Computed values

With r2SCAN on HSE06 geometries, we obtain for Fe replacing Hf in monoclinic hafnium oxide (charge +1, spin 5/2, about C1 symmetry, nucleus: O with 1 Fe at 2.05 Å and 3 Hf at 2.10 to 2.22 Å, 2.05 Å from the atom with the most spin) a ¹⁷O quadrupole coupling constant of -1.82 MHz and a site spin magnetisation (Voronoi-cell integration) of 0.128 electrons.